First-principles data

fcc Al(100)/monoclinic Y<sub>2</sub>Si<sub>2</sub>O<sub>7</sub>(110) by r2SCAN+rVV10 (remark: this method failed a lab check: work of separation) => work of separation 0.826 J m-2
tetragonal ZnF<sub>2</sub>(101)/tetragonal MgF<sub>2</sub>(101), coincidence cell 3 by r2SCAN+rVV10 => work of separation 1.81 J m-2, smallest cross-interface atomic separation 1.98 Å, interface dipole 0.0835 eV
MnFeN2 in P-3m1 by r2SCAN => atomic volume 9 Å³ per atom
Ge (germanium) by r2SCAN => modulus of rigidity (G) 55 GPa, modulus of elasticity 132 GPa [experiment: shear modulus 53 GPa, Young's modulus 131.6 GPa (isotropic aggregate from single-crystal data)]
Pnma CaSnO3(010) on I41/a SrZnF4(001) by r2SCAN+rVV10 with HSE06 band edges => valence band offset of the film with respect to the substrate 1.64 eV, conduction band offset of the film with respect to the substrate -1.81 eV
MgAl2S4 on MoSi2N4 by HSE06 with r2SCAN's spin-orbit shift => calculated band gap E<sub>g</sub> of the bottom layer 2.40 eV, calculated band gap E<sub>g</sub> of the top layer 3.02 eV
cubic KBr(110)/rhombohedral RbLaO<sub>2</sub>(10-14) by r2SCAN+rVV10 => work of separation 0.323 J m-2, smallest cross-interface atomic separation 2.79 Å, interface dipole 0.643 eV
Pm-3m KMgF3(110) on Pnma NdGaO3(001) by r2SCAN+rVV10 => work of separation 2.22 J m-2, smallest cross-interface atomic separation 2.02 Å, interface dipole -0.450 eV